rock-salt phase of MgO, (111) film at 0% biaxial strain, space group Fm-3m, pseudocubic axes a ≤ b ≤ c
functional: DFT-LDA
remark: the same calculation in r2SCAN+rVV10 missed its lab check; r2SCAN+rVV10 missed a lab check of how strain shifts anatase's soft mode
soft-mode frequency along a: 414 cm-1
soft-mode frequency along b: 414 cm-1
soft-mode frequency along c: 414 cm-1
soft-mode share of the ionic permittivity along a: 0.33
soft-mode share of the ionic permittivity along b: 0.33
soft-mode share of the ionic permittivity along c: 0.33

perovskite cell of 8 CaTiO3 units with co-substitution of 2 Ca by La and 2 Ti by Ga, single quasirandom supercell, fully relaxed at zero pressure, Pm phase, pseudocubic lattice parameters a ≤ b ≤ c
functional: GGA-PBEsol
remark: the same calculation in r2SCAN+rVV10 missed its lab check; the perovskite cell's tilts and polarity may come from its cation order; the cell is polar, so this may be a frozen ferroelectric's response
soft-mode frequency along a: 45 cm-1
soft-mode frequency along b: 53 cm-1
soft-mode frequency along c: 53 cm-1
soft-mode share of the ionic permittivity along a: 0.74
soft-mode share of the ionic permittivity along b: 0.89
soft-mode share of the ionic permittivity along c: 0.18

8-formula-unit anatase TiO2 cell containing 1 B_Ti and 1 F_O, relaxed to zero stress, lowest-energy configuration sampled, SG P1, axes as in ideal anatase, a ≤ b
functional: DFT-LDA
remark: the same calculation in r2SCAN+rVV10 missed its lab check; the cell is polar, so this may be a frozen ferroelectric's response
soft-mode frequency along a: 90 cm-1
soft-mode frequency along b: 233 cm-1
soft-mode frequency along c: 284 cm-1
soft-mode share of the ionic permittivity along a: 0.10
soft-mode share of the ionic permittivity along b: 0.10
soft-mode share of the ionic permittivity along c: 0.10

TiO2 in the rutile structure with Ti partially replaced by Sc and P (1 and 1, respectively, in 8 formula units), lowest-energy configuration in the search, zero-stress geometry, symmetry Cm, a ≤ b along the parent rutile axes
functional: GGA-PBEsol
remark: the same calculation in r2SCAN+rVV10 missed its lab check; the cell is polar, so this may be a frozen ferroelectric's response; undoped rutile TiO2 comes out much too soft
soft-mode frequency along a: 20 cm-1
soft-mode frequency along b: 20 cm-1
soft-mode frequency along c: 118 cm-1
soft-mode share of the ionic permittivity along a: 0.33
soft-mode share of the ionic permittivity along b: 0.33
soft-mode share of the ionic permittivity along c: 0.24

perovskite SrTiO3 with 1 Sc for Ti and 1 interstitial H in 4 formula units, lowest arrangement found, stress-free, space group P1, pseudocubic axes a ≤ b ≤ c
functional: DFT-LDA
remark: the same calculation in r2SCAN+rVV10 missed its lab check; the cell is polar, so this may be a frozen ferroelectric's response; omits the quantum motion that keeps real SrTiO3 non-polar
soft-mode frequency along a: 110 cm-1
soft-mode frequency along b: 96 cm-1
soft-mode frequency along c: 243 cm-1
soft-mode share of the ionic permittivity along a: 0.13
soft-mode share of the ionic permittivity along b: 0.54
soft-mode share of the ionic permittivity along c: 0.73

SrHfO3 (perovskite), coherent (110) layer, biaxial misfit strain u_m = +2%, Pnma phase, pseudo-cubic axes ordered a ≤ b
functional: GGA-PBEsol
remark: the same calculation in r2SCAN+rVV10 missed its lab check; r2SCAN+rVV10 missed a lab check of how strain shifts anatase's soft mode
soft-mode frequency along a: 206 cm-1
soft-mode frequency along b: 206 cm-1
soft-mode frequency along c: 116 cm-1
soft-mode share of the ionic permittivity along a: 0.15
soft-mode share of the ionic permittivity along b: 0.15
soft-mode share of the ionic permittivity along c: 0.30

LaGaO3 (perovskite), stress-free Pnma crystal, a ≤ b ≤ c along the pseudocubic cell edges
functional: GGA-PBEsol
remark: the same calculation in r2SCAN+rVV10 missed its lab check
soft-mode frequency along a: 157 cm-1
soft-mode frequency along b: 154 cm-1
soft-mode frequency along c: 154 cm-1
soft-mode share of the ionic permittivity along a: 0.15
soft-mode share of the ionic permittivity along b: 0.23
soft-mode share of the ionic permittivity along c: 0.23

TiO2 (anatase), C2/m film, (101) orientation, biaxial strain of +1%, with a, b, c as in ideal anatase
functional: GGA-PBEsol
remark: the same calculation in r2SCAN+rVV10 missed its lab check; r2SCAN+rVV10 missed a lab check of how strain shifts anatase's soft mode
soft-mode frequency along a: 240 cm-1
soft-mode frequency along b: 200 cm-1
soft-mode frequency along c: 320 cm-1
soft-mode share of the ionic permittivity along a: 0.80
soft-mode share of the ionic permittivity along b: 0.89
soft-mode share of the ionic permittivity along c: 0.99

8-formula-unit anatase TiO2 cell containing 2 substitutional La_Ti and 2 interstitial Li_i, lowest-energy configuration found, relaxed to zero stress, space group P-1, parent anatase axes with a ≤ b
functional: DFT-LDA
remark: the same calculation in r2SCAN+rVV10 missed its lab check; the anatase cell is partly reconstructed
soft-mode frequency along a: 99 cm-1
soft-mode frequency along b: 175 cm-1
soft-mode frequency along c: 223 cm-1
soft-mode share of the ionic permittivity along a: 0.17
soft-mode share of the ionic permittivity along b: 0.16
soft-mode share of the ionic permittivity along c: 0.26

rutile-type TiO2 with 1 Sn substituted for Ti per 8 formula units, (110) film coherently strained to MoO2, space group Cm, axes of the ideal rutile cell with a ≤ b
functional: GGA-PBEsol
remark: the same calculation in r2SCAN+rVV10 missed its lab check; the cell is polar, so this may be a frozen ferroelectric's response; r2SCAN+rVV10 missed a lab check of how strain shifts anatase's soft mode; undoped rutile TiO2 comes out much too soft
soft-mode frequency along a: 66 cm-1
soft-mode frequency along b: 66 cm-1
soft-mode frequency along c: 134 cm-1
soft-mode share of the ionic permittivity along a: 0.24
soft-mode share of the ionic permittivity along b: 0.24
soft-mode share of the ionic permittivity along c: 0.28

8-formula-unit anatase TiO2 cell containing 2 La_Ti and 2 F_O, lowest-energy configuration found, relaxed to zero stress, space group P-1, parent anatase axes with a ≤ b
functional: DFT-LDA
remark: the same calculation in r2SCAN+rVV10 missed its lab check; the anatase cell is partly reconstructed
soft-mode frequency along a: 154 cm-1
soft-mode frequency along b: 77 cm-1
soft-mode frequency along c: 194 cm-1
soft-mode share of the ionic permittivity along a: 0.15
soft-mode share of the ionic permittivity along b: 0.33
soft-mode share of the ionic permittivity along c: 0.26

rutile-type TiO2 with 3 Sn substituted for Ti per 8 formula units, Imm2, one SQS realization at zero stress, a ≤ b in the ideal rutile setting
functional: DFT-LDA
remark: the same calculation in r2SCAN+rVV10 missed its lab check; functionals give different space groups; the cell is polar, so this may be a frozen ferroelectric's response; undoped rutile TiO2 comes out much too soft
soft-mode frequency along a: 87 cm-1
soft-mode frequency along b: 87 cm-1
soft-mode frequency along c: 297 cm-1
soft-mode share of the ionic permittivity along a: 0.19
soft-mode share of the ionic permittivity along b: 0.19
soft-mode share of the ionic permittivity along c: 0.64

perovskite CaTiO3 with 1 Ti vacancy and 2 O vacancies in 8 formula units, lowest arrangement found, stress-free, space group P1, pseudocubic axes a ≤ b ≤ c
functional: DFT-LDA
remark: the same calculation in r2SCAN+rVV10 missed its lab check; the cell is polar, so this may be a frozen ferroelectric's response
soft-mode frequency along a: 90 cm-1
soft-mode frequency along b: 136 cm-1
soft-mode frequency along c: 124 cm-1
soft-mode share of the ionic permittivity along a: 0.16
soft-mode share of the ionic permittivity along b: 0.22
soft-mode share of the ionic permittivity along c: 0.10

rutile TiO2 with 2 La for Ti and 1 O vacancy in 8 formula units, lowest arrangement found, (001) film at +2% biaxial strain, space group P1, the ideal rutile cell's axes a ≤ b
functional: GGA-PBEsol
remark: the same calculation in r2SCAN+rVV10 missed its lab check; the rutile cell is partly reconstructed; the cell is polar, so this may be a frozen ferroelectric's response; r2SCAN+rVV10 missed a lab check of how strain shifts anatase's soft mode; undoped rutile TiO2 comes out much too soft
soft-mode frequency along a: 172 cm-1
soft-mode frequency along b: 196 cm-1
soft-mode frequency along c: 196 cm-1
soft-mode share of the ionic permittivity along a: 0.10
soft-mode share of the ionic permittivity along b: 0.10
soft-mode share of the ionic permittivity along c: 0.11

Ruddlesden-Popper Sr2TiO4 supercell (4 f.u.) containing 1 La on the Sr sublattice and 1 Sc on the Ti sublattice, lowest arrangement found, stress-free, space group P1, the ideal Ruddlesden-Popper cell's axes a ≤ b
functional: r²SCAN+rVV10
remark: this method missed its lab check; the cell is polar, so this may be a frozen ferroelectric's response
soft-mode frequency along a: 137 cm-1
soft-mode frequency along b: 134 cm-1
soft-mode frequency along c: 217 cm-1
soft-mode share of the ionic permittivity along a: 0.50
soft-mode share of the ionic permittivity along b: 0.50
soft-mode share of the ionic permittivity along c: 0.12

Ruddlesden-Popper Ba3Hf2O7, (001) film at 0% biaxial strain, space group I4/mmm, the ideal Ruddlesden-Popper cell's axes a ≤ b
functional: DFT-LDA
remark: the same calculation in r2SCAN+rVV10 missed its lab check; r2SCAN+rVV10 missed a lab check of how strain shifts anatase's soft mode
soft-mode frequency along a: 104 cm-1
soft-mode frequency along b: 104 cm-1
soft-mode frequency along c: 127 cm-1
soft-mode share of the ionic permittivity along a: 0.26
soft-mode share of the ionic permittivity along b: 0.26
soft-mode share of the ionic permittivity along c: 0.23

SrTiO3 (perovskite), (111) film clamped to the lattice of SrVO3, space group P-1, pseudocubic axes a ≤ b ≤ c
functional: DFT-LDA
remark: the same calculation in r2SCAN+rVV10 missed its lab check; r2SCAN+rVV10 missed a lab check of how strain shifts anatase's soft mode; omits the quantum motion that keeps real SrTiO3 non-polar
soft-mode frequency along a: 104 cm-1
soft-mode frequency along b: 104 cm-1
soft-mode frequency along c: 119 cm-1
soft-mode share of the ionic permittivity along a: 0.57
soft-mode share of the ionic permittivity along b: 0.60
soft-mode share of the ionic permittivity along c: 0.85

GdScO3 (perovskite), (001) film at +3% biaxial strain, space group Cc, pseudocubic axes a ≤ b
functional: DFT-LDA
remark: the same calculation in r2SCAN+rVV10 missed its lab check; r2SCAN+rVV10 missed a lab check of how strain shifts anatase's soft mode
soft-mode frequency along a: 286 cm-1
soft-mode frequency along b: 286 cm-1
soft-mode frequency along c: 195 cm-1
soft-mode share of the ionic permittivity along a: 0.22
soft-mode share of the ionic permittivity along b: 0.25
soft-mode share of the ionic permittivity along c: 0.17

anatase TiO2 with 1 Nd for Ti and 1 Ta for Ti in 8 formula units, lowest arrangement found, stress-free, space group P1, the ideal anatase cell's axes a ≤ b
functional: r²SCAN+rVV10
remark: this method missed its lab check; the cell is polar, so this may be a frozen ferroelectric's response
soft-mode frequency along a: 245 cm-1
soft-mode frequency along b: 85 cm-1
soft-mode frequency along c: 350 cm-1
soft-mode share of the ionic permittivity along a: 0.24
soft-mode share of the ionic permittivity along b: 0.11
soft-mode share of the ionic permittivity along c: 0.14

anatase cell of 8 TiO2 units with Mg occupying 1 of the Ti sites and 1 of the interstitial sites, relaxed to zero stress, lowest-energy configuration sampled, SG P1, axes as in ideal anatase, a ≤ b
functional: r²SCAN+rVV10
remark: this method missed its lab check; the cell is polar, so this may be a frozen ferroelectric's response
soft-mode frequency along a: 144 cm-1
soft-mode frequency along b: 196 cm-1
soft-mode frequency along c: 144 cm-1
soft-mode share of the ionic permittivity along a: 0.14
soft-mode share of the ionic permittivity along b: 0.25
soft-mode share of the ionic permittivity along c: 0.18

anatase-type TiO2 with Ti-site co-doping by 1 Y and 1 V per 8 formula units, most stable configuration found, fully relaxed cell, Cm symmetry, parent anatase axes a ≤ b
functional: r²SCAN+rVV10
remark: this method missed its lab check; functionals give different space groups; the cell is polar, so this may be a frozen ferroelectric's response
soft-mode frequency along a: 37 cm-1
soft-mode frequency along b: 106 cm-1
soft-mode frequency along c: 185 cm-1
soft-mode share of the ionic permittivity along a: 0.85
soft-mode share of the ionic permittivity along b: 0.17
soft-mode share of the ionic permittivity along c: 0.30

Ruddlesden-Popper Sr4Ti3O10 supercell (2 f.u.) containing 2 La on the Sr sublattice and 2 Al on the Ti sublattice, lowest arrangement found, stress-free, space group P1, the ideal Ruddlesden-Popper cell's axes a ≤ b
functional: GGA-PBEsol
remark: the same calculation in r2SCAN+rVV10 missed its lab check; functionals disagree on whether it's polar; the cell is polar, so this may be a frozen ferroelectric's response
soft-mode frequency along a: 138 cm-1
soft-mode frequency along b: 142 cm-1
soft-mode frequency along c: 180 cm-1
soft-mode share of the ionic permittivity along a: 0.31
soft-mode share of the ionic permittivity along b: 0.47
soft-mode share of the ionic permittivity along c: 0.27

TiO2:In,F (rutile, 2 In_Ti + 2 F_O in 8 f.u.), lowest arrangement found, stress-free, space group Amm2, the ideal rutile cell's axes a ≤ b
functional: GGA-PBEsol
remark: the same calculation in r2SCAN+rVV10 missed its lab check; undoped rutile TiO2 comes out much too soft
soft-mode frequency along a: 115 cm-1
soft-mode frequency along b: 115 cm-1
soft-mode frequency along c: 142 cm-1
soft-mode share of the ionic permittivity along a: 0.18
soft-mode share of the ionic permittivity along b: 0.18
soft-mode share of the ionic permittivity along c: 0.20

TiO2:Al,F (rutile, 1 Al_Ti + 1 F_O in 8 f.u.), film orientation: (101), in-plane lattice: clamped to SnO2, space group: P1, configuration: lowest in energy found, axes: ideal rutile cell
functional: r²SCAN+rVV10
remark: this method missed its lab check; for one orientation of the dopants; the cell is polar, so this may be a frozen ferroelectric's response; r2SCAN+rVV10 missed a lab check of how strain shifts anatase's soft mode; undoped rutile TiO2 comes out much too soft
soft-mode frequency along a: 179 cm-1
soft-mode frequency along b: 171 cm-1
soft-mode frequency along c: 91 cm-1
soft-mode share of the ionic permittivity along a: 0.57
soft-mode share of the ionic permittivity along b: 0.53
soft-mode share of the ionic permittivity along c: 0.41